Calculated properties

Calculations on trigonal ordered Cd0.5Mg0.5Te [P3m1, no. 156] with HSE06@PBE yield a computed smallest direct gap of 1.936 eV.